Calculated properties

[DFT-r2SCAN] LaTaO4 (space group Cmmm), on the lattice of YTaO4: average nearest-neighbour interatomic distance = 1.995 Å, avg. NN distance at the La site (6 neighbors) = 2.282 Å
[DFT-PBE] rock-salt TiN (space group Fm-3m), +4.5% shear strain between [001] and [110]: average nearest-neighbour interatomic distance = 2.124 Å, shortest Ti nearest-neighbour distance = 2.124 Å, maximum first-shell bond length around titanium = 2.124 Å
[DFT-PBE] CaZnFe4O8 (space group R3m, No. 160), -4.5% uniaxial deformation along [1-100], cell otherwise fixed (remark: doubtful: the cells may differ in a second way, such as a distortion that only some of them made, so their differences needn't come from the stated change): average nearest-neighbour interatomic distance = 1.933 Å, shortest Fe nearest-neighbour distance = 1.883 Å, maximum first-shell bond length around iron = 2.253 Å
[DFT-PBEsol] In2GaAl2As5 (space group R3m, No. 160), biaxially strained by -3% in the (11-20) plane, cell otherwise fixed: average nearest-neighbour interatomic distance = 2.432 Å, shortest Ga nearest-neighbour distance = 2.389 Å, maximum first-shell bond length around gallium = 2.464 Å
[DFT-r2SCAN] La-123 (La-123), biaxially strained by +3% in the (001) plane, cell otherwise fixed: average nearest-neighbour interatomic distance = 2.153 Å, shortest Ba nearest-neighbour distance = 2.854 Å, maximum first-shell bond length around barium = 2.988 Å
[DFT (LDA)] LiPt4Au2Cd (space group Pmmm), +2.4% biaxial strain in the (001) plane, other dimensions held: average nearest-neighbour interatomic distance = 2.787 Å, shortest Pt nearest-neighbour distance = 2.759 Å, maximum first-shell bond length around platinum = 2.883 Å
[DFT-r2SCAN] PbCdS2 (space group I4/mcm, No. 140), at the lattice parameters of PbHgS2: average nearest-neighbour interatomic distance = 2.740 Å, avg. NN distance at the Cd site (4 neighbors) = 2.595 Å
[DFT-PBE] CdSiSeTe2, freestanding sheet, uniaxially strained in-plane by +1%, normal to a shortest lattice vector: average nearest-neighbour interatomic distance = 2.776 Å, thickness between the outermost atoms = 6.860 Å, shortest Cd nearest-neighbour distance = 2.915 Å, maximum first-shell bond length around cadmium = 2.928 Å, resulting in-plane strain in the transverse direction = -0.774 %
[DFT-PBE] WC-type molybdenum phosphide, +1.6% uniaxial deformation along [11-20], cell otherwise fixed: average nearest-neighbour interatomic distance = 2.467 Å, shortest P nearest-neighbour distance = 2.467 Å, maximum first-shell bond length around phosphorus = 2.475 Å
[DFT-PBE] CoNi3Si4 (space group R3, No. 146), biaxially strained by +2% in the (0001) plane, cell otherwise fixed: average nearest-neighbour interatomic distance = 2.381 Å, shortest Co nearest-neighbour distance = 2.324 Å, maximum first-shell bond length around cobalt = 2.448 Å
[DFT-PBEsol] Ga2PC2 (space group I4/mmm), on the lattice of Ga2BC2: average nearest-neighbour interatomic distance = 1.794 Å, avg. NN distance at the P site (2 neighbors) = 1.662 Å
[DFT-r2SCAN] In3GaAlAs5 (space group R3m, No. 160), at the lattice parameters of In3GaAlP5: average nearest-neighbour interatomic distance = 2.442 Å, avg. NN distance at the As site (4 neighbors) = 2.483 Å
[DFT-r2SCAN] lead selenide (space group Fm-3m, No. 225), at the lattice parameters of PbS: average nearest-neighbour interatomic distance = 2.987 Å, avg. NN distance at the Se site (6 neighbors) = 2.987 Å
[rev-vdW-DF2] Ge4SSeTe2, sheet, +2% biaxial strain in its plane: average nearest-neighbour interatomic distance = 2.596 Å, thickness between the outermost atoms = 8.705 Å, shortest Ge nearest-neighbour distance = 2.412 Å, maximum first-shell bond length around germanium = 2.781 Å
[DFT-r2SCAN] MgHf2O5 (space group Cmcm, No. 63), -2.4% uniaxial deformation along [010], cell otherwise fixed: average nearest-neighbour interatomic distance = 1.991 Å, shortest Hf nearest-neighbour distance = 1.946 Å, maximum first-shell bond length around hafnium = 2.216 Å
[PBE+D3(BJ)] WMoS2Se2 (space group P3m1, No. 156), biaxially strained by -3.6% in the (0001) plane, cell otherwise fixed: average nearest-neighbour interatomic distance = 2.436 Å, shortest Mo nearest-neighbour distance = 2.379 Å, maximum first-shell bond length around molybdenum = 2.504 Å
[DFT-PBE] AgCuAl2 (space group Cm, No. 8), +1.6% uniaxial deformation along [001], cell otherwise fixed: average nearest-neighbour interatomic distance = 2.664 Å, shortest Ag nearest-neighbour distance = 2.667 Å, maximum first-shell bond length around silver = 3.019 Å
[DFT-PBE] Sn3GeSSe2Te, freestanding sheet: average nearest-neighbour interatomic distance = 2.670 Å, thickness between the outermost atoms = 3.086 Å, lattice constant a = 4.224 Å, unit-cell parameter b = 8.770 Å, avg. NN distance at the Sn site (5 neighbors) = 3.027 Å
[DFT-PBEsol] ordered WGe0.5Si1.5 (space group Amm2, No. 38), biaxially strained by +3% in the (100) plane, cell otherwise fixed: average nearest-neighbour interatomic distance = 2.637 Å, shortest W nearest-neighbour distance = 2.620 Å, maximum first-shell bond length around tungsten = 2.810 Å
[DFT-PBE] SrH4As2O8 (space group P-1, No. 2), at the lattice parameters of CaH4As2O8: average nearest-neighbour interatomic distance = 1.364 Å, avg. NN distance at the Sr site (8 neighbors) = 2.604 Å
[DFT-PBE] La2YLuO6 (space group Pm, No. 6), -3% uniaxial deformation along [001], cell otherwise fixed: average nearest-neighbour interatomic distance = 2.264 Å, shortest La nearest-neighbour distance = 2.315 Å, maximum first-shell bond length around lanthanum = 2.693 Å
[DFT-PBE] RuAsP (space group Pmn21, No. 31), -2.25% uniaxial deformation along [001], cell otherwise fixed: average nearest-neighbour interatomic distance = 2.330 Å, shortest Ru nearest-neighbour distance = 2.311 Å, maximum first-shell bond length around ruthenium = 2.504 Å
[DFT-r2SCAN] HfWO5 (space group C2, No. 5), biaxially strained by +3.6% in the (100) plane, cell otherwise fixed: average nearest-neighbour interatomic distance = 1.911 Å, shortest W nearest-neighbour distance = 1.774 Å, maximum first-shell bond length around tungsten = 2.136 Å
[DFT-PBEsol] Nb3As (space group Pm-3n, No. 223), [001]–[110] shear strain: +2.25%: average nearest-neighbour interatomic distance = 2.612 Å, shortest As nearest-neighbour distance = 2.825 Å, maximum first-shell bond length around arsenic = 2.858 Å